compound & system & theory & remark & result \\
\hline
amorphous In-Ga oxide (In:Ga = 3:1) & In atom (bonded to 6 O; 3.50 Å from the defect) at an O vacancy (charge +2; the missing O was bonded to 4 In; nearest metals In at 2.4 Å, In at 2.5 Å, In at 2.6 Å, In at 3.1 Å and In at 3.2 Å) & LAK on r²SCAN geometries & such values missed their lab check, which had only other elements; a learned potential made the glass; includes a lasting rearrangement of the glass & ¹¹⁵In quadrupole coupling C_Q (eQV_zz/h) 213 MHz \\
amorphous In$_{2}$O$_{3}$ (a-In$_{2}$O$_{3}$) & In atom (bonded to 5 O; 3.15 Å from the defect) at an O vacancy holding one H (charge +1; as H on metal; the missing O was bonded to 3 In; nearest metals In at 2.1 Å, In at 2.3 Å, In at 3.1 Å, In at 3.7 Å and In at 3.9 Å) & LAK on r²SCAN geometries & such values missed their lab check, which had only other elements; a learned potential made the glass; includes a lasting rearrangement of the glass & ¹¹⁵In quadrupole coupling C_Q (eQV_zz/h) 325 MHz \\
amorphous In-Zn oxide (In:Zn = 1:3) & In atom (neighbours O at 2.06, 2.14, 2.22 and 2.28 Å; H at 1.77 Å; nearest metal Zn at 3.04 Å; 1.77 Å from the defect) at an O vacancy holding two H (charge 0; as two H on metals; the missing O was bonded to 3 In and 1 Zn; nearest metals In at 2.1 Å, Zn at 2.1 Å, In at 2.2 Å, In at 2.6 Å and Zn at 2.9 Å) & LAK on r²SCAN geometries & such values missed their lab check, which had only other elements; a learned potential made the glass & ¹¹⁵In quadrupole coupling C_Q (eQV_zz/h) -282 MHz; η (EFG) 0.67 \\
a-InGaZnO (In:Ga:Zn = 1:4:1) & In atom (bonded to 5 O; 3.87 Å from the defect) at an O vacancy (charge 0; the missing O was bonded to 3 Ga; nearest metals Ga at 1.5 Å, Ga at 1.7 Å, Ga at 2.3 Å, Ga at 3.1 Å and Zn at 3.1 Å) & HSE06 on r²SCAN geometries & such values missed their lab check, which had only other elements; a learned potential made the glass & ¹¹⁵In quadrupole coupling C_Q (eQV_zz/h) -102 MHz \\